Calculated properties

* ScTaN2 (P6_3/mmc, #194), (10-10)-oriented surface, outermost layer Ta (out of TaN2), subsurface 2 N (out of TaN2) and 2 Sc: DFT-r2SCAN Ta surface-atom displacement along the outward normal, referenced to the slab center -0.24 Å
* Sr2IrN2 (I4/mmm, #139), (110)-oriented surface, outermost layer Sr2IrN2, subsurface Sr2IrN2: DFT-r2SCAN Sr surface-atom displacement along the outward normal, referenced to the slab center -0.11 Å, Ir surface-atom displacement along the outward normal, referenced to the slab center 0.12 Å, N surface-atom displacement along the outward normal, referenced to the slab center -0.12 Å
* TaRhGe (Pnma, #62), (001)-oriented surface, outermost layer Rh, subsurface Ge: DFT-r2SCAN Rh surface-atom displacement along the outward normal, referenced to the slab center -0.18 Å
* Ba2BiIr3O12 (C2/m, #12), (20-1)-oriented surface, outermost layer half a layer of Bi, subsurface Ba: DFT-r2SCAN Bi surface-atom displacement along the outward normal, referenced to the slab center -0.24 Å
* double perovskite Ba2NiMoO6, (111)-oriented surface, outermost layer half a layer of Ni, subsurface BaO3: r²SCAN+U Ni surface-atom displacement along the outward normal, referenced to the slab center -0.54 Å
* rock-salt AgCl (Fm-3m), (110) surface, ending in AgCl over AgCl: DFT-r2SCAN Ag surface-atom displacement along the outward normal, referenced to the slab center -1.57 Å, Cl surface-atom displacement along the outward normal, referenced to the slab center 0.85 Å
* Li2FeSiO4 (Pmn21), (110) surface, ending in Fe over O: r²SCAN+U Fe surface-atom displacement along the outward normal, referenced to the slab center -0.33 Å
* RuGa3 (P42/mnm), (111) surface, ending in half a plane of Ga over Ga: DFT-r2SCAN Ga surface-atom displacement along the outward normal, referenced to the slab center -0.25 Å
* Ba9Ge4O (I4/m, #87), (110)-oriented surface, outermost layer Ba, subsurface Ge: DFT-r2SCAN Ba surface-atom displacement along the outward normal, referenced to the slab center -0.34 Å
* SrRhGeN (P4/nmm, #129), (101)-oriented surface, outermost layer Sr, subsurface Rh: DFT-r2SCAN Sr surface-atom displacement along the outward normal, referenced to the slab center -0.39 Å
* YTe2 (P4/nmm, #129), (100)-oriented surface, outermost layer YTe2, subsurface YTe2: r²SCAN+rVV10 Y surface-atom displacement along the outward normal, referenced to the slab center -0.41 Å
* ZnAl2O4 spinel, (100)-oriented surface, outermost layer half a layer of Zn, subsurface 2 O: DFT-r2SCAN Zn surface-atom displacement along the outward normal, referenced to the slab center -0.53 Å